[r²SCAN] Ti2RuBe (Fm-3m): energy of formation = -0.39 eV/atom
[r²SCAN] CrKCsI₅ (P4₂mc): energy of formation = -1.14 eV/atom
[r²SCAN] W₄TaHf (F4̄3m): energy of formation = -0.07 eV/atom
[r2SCAN+rVV10] BiBa₃O₃I₃ (P2₁/m): energy of formation = -2.27 eV/atom
[HSE06] LaCsO₂ (P6₃/mmc): energy of formation = -2.61 eV/atom
[PBE] Fe3Ti2Nb2O12 (C2/m): energy of formation = -2.17 eV/atom
[r2SCAN+rVV10] Rb₂As₃ (Fmmm): energy of formation = -0.54 eV/atom
[r²SCAN] CrMn₂SbO₆ (R3): energy of formation = -1.97 eV/atom